## In-Ga-O in the amorphous phase (In:Ga at. ratio 1:5), Ga atom (bonded to 5 O at 1.88 to 2.13 Å), quenched structure 8, no defects
r2SCAN with semicore states results
remark: such values missed their lab check; a learned potential made the glass
C_Q(⁷¹Ga): 14.8 MHz

## Ga-Zn-O in the amorphous phase (Ga:Zn at. ratio 2:1), Ga atom (bonded to 4 O; 2.94 Å from the defect) at interstitial H (charge -1; as a hydroxyl; nearest metals Zn at 2.3 Å, Ga at 2.4 Å, Zn at 2.9 Å, Ga at 2.9 Å and Ga at 3.1 Å)
LAK on r2SCAN geometries results
remark: such values missed their lab check; a learned potential made the glass; metals trap two of the electrons; includes a lasting rearrangement of the glass
C_Q(⁷¹Ga): 13.7 MHz

## amorphous-phase Ga₂O₃, Ga atom (bonded to 4 O; 1.63 Å from the defect) at an O vacancy (charge +2; the missing O was bonded to 3 Ga; nearest metals Ga at 1.6 Å, Ga at 2.5 Å, Ga at 2.7 Å, Ga at 3.2 Å and Ga at 3.3 Å)
LAK on r2SCAN geometries results
remark: such values missed their lab check; a learned potential made the glass
C_Q(⁷¹Ga): 21.7 MHz

## Ga-Zn-O in the amorphous phase (Ga:Zn at. ratio 5:1), Ga atom (bonded to 4 O; 3.19 Å from the defect) at an O vacancy holding two H (charge +2; as one H on metal and a hydroxyl; the missing O was bonded to 3 Ga; nearest metals Ga at 1.8 Å, Ga at 2.0 Å, Ga at 2.2 Å, Ga at 3.1 Å and Zn at 3.6 Å)
r2SCAN results
remark: such values missed their lab check; a learned potential made the glass; the sign means little, as η is near 1
C_Q(⁷¹Ga): 17.9 MHz
quadrupolar asymmetry parameter ηQ: 1

## amorphous indium gallium zinc oxide with an atomic ratio of In:Ga:Zn = 1:4:1, Ga atom (bonded to 4 O at 1.83 to 1.95 Å) (the 3rd highest in coupling of 3 such), quenched structure 7, no defects
r2SCAN with semicore states results
remark: such values missed their lab check; a learned potential made the glass; the sign means little, as η is near 1
C_Q(⁷¹Ga): 17.7 MHz